We ran PBE0-D3(BJ)//ωB97X-D3(BJ) on gaseous Ta(SiH3)F4 (name: tetrafluoro(silyl)tantalum) (remark: not checked against measurements) and found that its IP_vert is 10.53 eV, its adiabatic ionization energy (AIE) including structural rearrangement of the cation is 8.50 eV, its vertical electron affinity is 0.85 eV, its EA_adiab is 1.45 eV and its vertical detachment energy of the anion is 2.16 eV.
We ran ωB97M-V//ωB97X-D3(BJ) on gaseous SiMe2(NH2)2 (name: diaminodimethylsilane) (remark: not checked against measurements) and found that its IP_vert is 9.18 eV and its adiabatic ionization potential is 8.48 eV.
We ran B2GP-PLYP-D3(BJ)//ωB97X-D3(BJ) on gaseous Te(SiMe3)Cl (name: chloro(trimethylsilyl)tellurium) (remark: not checked against measurements) and found that its IP_vert is 8.10 eV, its adiabatic ionization potential is 7.88 eV, its vertical electron affinity is 0.58 eV, its EA_adiab is 1.72 eV and its vertical detachment energy of the anion is 2.76 eV.
When gaseous [CuI]2 (name: copper monoiodide dimer) is calculated with r2SCAN-D4//ωB97X-D3(BJ), the IP_vert is 8.32 eV.
We ran PBE0-D3(BJ)//ωB97X-D3(BJ) on gaseous Ta(SH)2 (name: bis(sulfanyl)tantalum) (remark: not checked against measurements; a ground state's spin is unsure) and found that its IP_vert is 7.35 eV, its adiabatic ionization energy (AIE) including structural rearrangement of the cation is 6.17 eV, its vertical electron affinity is 1.16 eV, its EA_adiab is 1.26 eV and its vertical detachment energy of the anion is 1.40 eV.
When gaseous GeN (name: germanium mononitride) is calculated with CCSD(T)//ωB97X-D3(BJ) (remark: not checked against measurements), the IP_vert is 9.82 eV, the adiabatic ionization potential is 9.46 eV, the vertical electron affinity is 3.00 eV, the EA_adiab is 3.01 eV and the vertical detachment energy of the anion is 3.12 eV.
When gaseous In(O)Me (name: methyloxoindium) is calculated with r2SCAN-D4//ωB97X-D3(BJ) (remark: not checked against measurements), the IP_vert is 8.78 eV, the adiabatic ionization potential is 8.49 eV, the EA_adiab is 0.88 eV and the vertical detachment energy of the anion is 1.71 eV.
We ran PBE0-D3(BJ)//ωB97X-D3(BJ) on gaseous Ru(C2H4)(CO) (name: carbonyl(ethylene)ruthenium) (remark: not checked against measurements; a ground state's spin is unsure) and found that its IP_vert is 7.01 eV, its adiabatic ionization potential is 6.92 eV, its vertical electron affinity is 0.67 eV and its EA_adiab is 1.13 eV.
We ran CCSD(T)//ωB97X-D3(BJ) on gaseous Si2H5(NiPr2) (name: (diisopropylamino)disilane) and found that its IP_vert is 7.86 eV and its adiabatic ionization potential is 7.55 eV.
We ran r2SCAN-D4//ωB97X-D3(BJ) on gaseous AlCl2(OPh) (name: dichloro(phenoxo)aluminium) (remark: not checked against measurements) and found that its IP_vert is 8.51 eV, its adiabatic ionization potential is 8.16 eV, its EA_adiab is 1.43 eV and its vertical detachment energy of the anion is 2.86 eV.
We ran ωB97M-V//ωB97X-D3(BJ) on gaseous C2HF5 (name: pentafluoroethane) (remark: unsure, as CCSD(T) disagrees) and found that its IP_vert is 13.32 eV.
We ran r2SCAN-D4//ωB97X-D3(BJ) on gaseous Ni(C2Me2)(CO)3 (name: (2-butyne)tricarbonylnickel) (remark: not checked against measurements; the double hybrid and the other functionals disagree) and found that its IP_vert is 7.67 eV and its adiabatic ionization potential is 7.50 eV.
We ran PBE0-D3(BJ)//ωB97X-D3(BJ) on gaseous SnMe3(dmae) (name: (2-dimethylaminoethoxo)trimethyltin) (remark: not checked against measurements) and found that its IP_vert is 7.98 eV and its adiabatic ionization potential is 6.95 eV.
We ran PBE0-D3(BJ)//ωB97X-D3(BJ) on gaseous SiMe2(OSiMe3) (name: dimethyl(trimethylsiloxo)silicon) (remark: not checked against measurements) and found that its IP_vert is 7.10 eV, its adiabatic ionization potential is 5.79 eV, its vertical electron affinity is 0.21 eV, its EA_adiab is 0.90 eV and its vertical detachment energy of the anion is 1.58 eV.
When gaseous Li(Me-amd) (name: (N,N'-dimethylacetamidinato)lithium) is calculated with ωB97M-V//ωB97X-D3(BJ) (remark: not checked against measurements), the IP_vert is 6.77 eV and the adiabatic ionization potential is 6.52 eV.
We ran r2SCAN-D4//ωB97X-D3(BJ) on gaseous W(CO)4 (name: tetracarbonyltungsten) (remark: not checked against measurements) and found that its IP_vert is 8.41 eV, its adiabatic ionization potential is 8.36 eV, its vertical electron affinity is 1.92 eV, its EA_adiab is 2.16 eV and its vertical detachment energy of the anion is 2.17 eV.
When gaseous TiCl2(NEtMe) (name: dichloro(ethylmethylamido)titanium) is calculated with ωB97M-V//ωB97X-D3(BJ) (remark: not checked against measurements), the IP_vert is 7.90 eV, the adiabatic ionization energy (AIE) including structural rearrangement of the cation is 7.52 eV, the vertical electron affinity is 0.79 eV, the EA_adiab is 1.32 eV and the vertical detachment energy of the anion is 1.80 eV.
We ran PBE0-D3(BJ)//ωB97X-D3(BJ) on gaseous GaMePh (name: methyl(phenyl)gallium) (remark: not checked against measurements) and found that its IP_vert is 6.94 eV, its adiabatic ionization potential is 5.80 eV, its vertical electron affinity is 0.71 eV, its EA_adiab is 1.16 eV and its vertical detachment energy of the anion is 1.53 eV.
When gaseous RuBr2(CO)2 (name: dibromodicarbonylruthenium) is calculated with ωB97M-V//ωB97X-D3(BJ) (remark: not checked against measurements), the IP_vert is 9.29 eV, the vertical electron affinity is 2.19 eV, the EA_adiab is 3.25 eV and the vertical detachment energy of the anion is 4.49 eV.
When gaseous Pd(OH)2 (name: dihydroxopalladium) is calculated with r2SCAN-D4//ωB97X-D3(BJ) (remark: not checked against measurements), the IP_vert is 9.78 eV, the adiabatic ionization potential is 9.44 eV, the vertical electron affinity is 2.09 eV, the EA_adiab is 2.27 eV and the vertical detachment energy of the anion is 2.39 eV.
When gaseous TiO(OH)2 (name: dihydroxooxotitanium) is calculated with r2SCAN-D4//ωB97X-D3(BJ) (remark: not checked against measurements), the IP_vert is 11.03 eV, the adiabatic ionization potential is 9.93 eV, the vertical electron affinity is 0.89 eV, the EA_adiab is 1.17 eV and the vertical detachment energy of the anion is 1.37 eV.
We ran PBE0-D3(BJ)//ωB97X-D3(BJ) on gaseous HfF2(OH) (name: difluoro(hydroxo)hafnium) (remark: not checked against measurements) and found that its IP_vert is 7.82 eV, its adiabatic ionization potential is 7.45 eV, its vertical electron affinity is 0.79 eV, its EA_adiab is 0.86 eV and its vertical detachment energy of the anion is 1.17 eV.
We ran r2SCAN-D4//ωB97X-D3(BJ) on gaseous AlCl(OSiMe3) (name: chloro(trimethylsiloxo)aluminium) (remark: not checked against measurements) and found that its IP_vert is 8.48 eV, its adiabatic ionization energy (AIE) including structural rearrangement of the cation is 6.76 eV, its vertical electron affinity is 1.31 eV, its EA_adiab is 1.83 eV and its vertical detachment energy of the anion is 2.40 eV.
We ran PBE0-D3(BJ)//ωB97X-D3(BJ) on gaseous CH2=C=O (name: ketene) and found that its IP_vert is 9.71 eV and its adiabatic ionization potential is 9.53 eV.
We ran r2SCAN-D4//ωB97X-D3(BJ) on gaseous B(OiPr) (name: isopropoxoboron) (remark: not checked against measurements) and found that its IP_vert is 8.59 eV and its adiabatic ionization potential is 8.24 eV.
We ran CCSD(T)//ωB97X-D3(BJ) on gaseous SnFCl2 (name: dichlorofluorotin) (remark: not checked against measurements) and found that its IP_vert is 9.99 eV, its adiabatic ionization potential is 9.01 eV, its vertical electron affinity is 3.43 eV, its EA_adiab is 4.14 eV and its vertical detachment energy of the anion is 4.66 eV.
We ran B2GP-PLYP-D3(BJ)//ωB97X-D3(BJ) on gaseous AlCl2(StBu) (name: (tert-butanethiolato)dichloroaluminium) (remark: not checked against measurements) and found that its IP_vert is 9.42 eV, its adiabatic ionization potential is 8.91 eV, its EA_adiab is 1.00 eV and its vertical detachment energy of the anion is 2.17 eV.
When gaseous CoMe (name: methylcobalt) is calculated with PBE0-D3(BJ)//ωB97X-D3(BJ) (remark: not checked against measurements), the IP_vert is 7.48 eV, the adiabatic ionization potential is 7.46 eV and the vertical electron affinity is 0.57 eV.
We ran ωB97M-V//ωB97X-D3(BJ) on gaseous PBr (name: phosphorus monobromide) (remark: not checked against measurements) and found that its IP_vert is 9.01 eV, its adiabatic ionization potential is 8.86 eV, its vertical electron affinity is 1.16 eV, its EA_adiab is 1.31 eV and its vertical detachment energy of the anion is 1.42 eV.
When gaseous HfMeF3 (name: trifluoro(methyl)hafnium) is calculated with B2GP-PLYP-D3(BJ)//ωB97X-D3(BJ) (remark: not checked against measurements), the IP_vert is 10.91 eV, the adiabatic ionization potential is 9.95 eV, the EA_adiab is 0.09 eV and the vertical detachment energy of the anion is 1.49 eV.
When gaseous In(CF3) (name: (trifluoromethyl)indium) is calculated with CCSD(T)//ωB97X-D3(BJ) (remark: not checked against measurements), the IP_vert is 8.84 eV, the adiabatic ionization potential is 8.14 eV, the vertical electron affinity is 0.69 eV, the EA_adiab is 0.77 eV and the vertical detachment energy of the anion is 0.82 eV.
When gaseous SrBr2 (name: strontium dibromide) is calculated with CCSD(T)//ωB97X-D3(BJ) (remark: not checked against measurements), the IP_vert is 9.86 eV, the adiabatic ionization potential is 8.87 eV, the vertical electron affinity is 1.03 eV, the EA_adiab is 1.21 eV and the vertical detachment energy of the anion is 1.34 eV.